ωB97X-D3(BJ) predicts that gaseous MnS2⁻ (quintet, anion of: manganese disulfide) has a q_Hirshfeld(Mn) of 0.16 e, a lowest Hirshfeld (stockholder) charge at any one sulfur centre of -0.68 e, a highest Hirshfeld charge on any S atom of -0.47 e, a Hirshfeld spin population on the Mn atom of 4.52, a lowest Hirshfeld spin population on a single S atom of -0.56 and a highest Hirshfeld atomic spin density on any S atom of 0.03.

ωB97X-D3(BJ) predicts that gaseous MnI(CO)5⁻ (doublet, anion of: pentacarbonyliodomanganese) has a q_Hirshfeld(Mn) of -0.12 e, a q_Hirshfeld(I) of -0.52 e, a least positive Hirshfeld partial charge among the CO ligands of -0.14 e, a maximum Hirshfeld ligand charge q_max(CO) of -0.06 e, a Hirshfeld spin population on the Mn atom of 0.51 and a Hirshfeld spin population on the I atom of 0.27.

ωB97X-D3(BJ) gives gaseous MnI(CO)3⁺ (sextet, cation of: tricarbonyliodomanganese) a q_Hirshfeld(Mn) of 0.37 e, a q_Hirshfeld(I) of -0.11 e, a Hirshfeld charge on each CO ligand of 0.25 e, a Hirshfeld spin population on the Mn atom of 4.52, a Hirshfeld spin population on the I atom of 0.24 and a Hirshfeld-integrated spin density on each CO fragment of 0.08.

ωB97X-D3(BJ) gives gaseous MnH(CO)2⁺ (sextet, cation of: dicarbonylhydridomanganese) a q_Hirshfeld(Mn) of 0.59 e, a q_Hirshfeld(H) of -0.12 e, a Hirshfeld charge on each CO ligand of 0.27 e, a Hirshfeld spin population on the Mn atom of 4.80, a Hirshfeld spin population on the H atom of 0.04 and a Hirshfeld-integrated spin density on each CO fragment of 0.08.

ωB97X-D3(BJ) predicts that gaseous Mn(CO)5⁻ (singlet, anion of: pentacarbonylmanganese) has a q_Hirshfeld(Mn) of -0.17 e, a least positive Hirshfeld partial charge among the CO ligands of -0.19 e and a maximum Hirshfeld ligand charge q_max(CO) of -0.12 e.

ωB97X-D3(BJ) gives gaseous Mn(OH)2⁻ (quintet, anion of: dihydroxomanganese) a q_Hirshfeld(Mn) of -0.15 e, a partial charge per OH ligand by Hirshfeld partitioning of -0.42 e, a Hirshfeld spin population on the Mn atom of 3.93 and a Hirshfeld spin population on each OH ligand of 0.03.

ωB97X-D3(BJ) predicts that gaseous MnCl2⁻ (quintet, anion of: manganese dichloride) has a q_Hirshfeld(Mn) of -0.12 e, a partial charge per Cl atom (Hirshfeld) of -0.44 e, a Hirshfeld spin population on the Mn atom of 3.89 and a Hirshfeld spin population per Cl atom of 0.05.